First-principles data

r²SCAN predicts that a (102)-oriented surface of CdIn2GeAs4 [I-4] has a ΔE_ads of undissociated NH3 at the r²SCAN level of -1.13 eV.
r²SCAN gives a (10-12)-oriented surface of LaMgNi2Si2 [P-3m1] a ΔE_ads of undissociated NH3 at the r²SCAN level of -0.92 eV.
r²SCAN predicts that a (010)-oriented surface of CrB-type PrNi has a ΔE_ads of undissociated NH3 at the r²SCAN level of -0.66 eV.
r²SCAN gives a (012)-oriented surface of InAlBiAs [I2_12_12_1] a ΔE_ads of undissociated NH3 at the r²SCAN level of -1.47 eV.
r²SCAN predicts that a (001)-oriented surface of Er5GeS4 [I4/m] has a ΔE_ads of undissociated NH3 at the r²SCAN level of -0.97 eV.
r²SCAN gives the (110) surface of Ti2NbAl [Cmcm] a ΔE_ads of undissociated NH3 at the r²SCAN level of -1.28 eV.
r²SCAN gives a (110)-oriented surface of Mg17AgAl11 [Cm] a ΔE_ads of undissociated NH3 at the r²SCAN level of -0.90 eV.
r²SCAN predicts that a (100)-oriented surface of Ba9In4 [I4/m] has a ΔE_ads of undissociated NH3 at the r²SCAN level of -0.61 eV.
r²SCAN gives a (10-1)-oriented surface of Li3AgZn [P2_1/m] a ΔE_ads of undissociated NH3 at the r²SCAN level of -0.67 eV.
r²SCAN gives a (110)-oriented surface of ScTiO [P4/nmm] a ΔE_ads of undissociated NH3 at the r²SCAN level of -1.04 eV.
r²SCAN gives a (10-11)-oriented surface of Ti13Co8Al9 [R3m] a ΔE_ads of undissociated NH3 at the r²SCAN level of -1.33 eV.
r²SCAN predicts that a (111)-oriented surface of ThPb3 [Pm-3m] has a ΔE_ads of undissociated NH3 at the r²SCAN level of -1.08 eV.
r²SCAN predicts that a (20-1)-oriented surface of V5Se4 [C2/m] has a ΔE_ads of undissociated NH3 at the r²SCAN level of -1.22 eV.
r²SCAN predicts that a (0001)-oriented surface of Mn2Al5 [P6_3/mmc] has a ΔE_ads of undissociated NH3 at the r²SCAN level of -1.08 eV.
r²SCAN gives a (11-1)-oriented surface of AuGa [P2_1/m] a ΔE_ads of undissociated NH3 at the r²SCAN level of -0.73 eV.
r²SCAN predicts that a (010)-oriented surface of MgCoAl2 [Cmcm] has a ΔE_ads of undissociated NH3 at the r²SCAN level of -0.96 eV.